Computed values

We ran LAK on r2SCAN geometries on an In atom (neighbours O at 2.06, 2.10, 2.18 and 2.29 Å; H at 1.74 Å; nearest metal In at 3.20 Å; 1.74 Å from the defect) at an O vacancy holding one H (charge -1; as H on metal; the missing O was bonded to 4 In; nearest metals In at 1.7 Å, In at 2.3 Å, In at 2.4 Å, In at 2.7 Å and In at 3.2 Å) in amorphous In-Ga-O with In:Ga = 3:1 (remark: such values missed their lab check, which had only other elements; a learned potential made the glass; it may ionize in a larger cell; metals trap two of the electrons, and in HSE06 such forms are almost never as stable as charge +1; the sign means little, as η is near 1) and found that its C_Q (e²qQ/h) of ¹¹⁵In is -413 MHz and its quadrupolar asymmetry parameter ηQ is 0.89.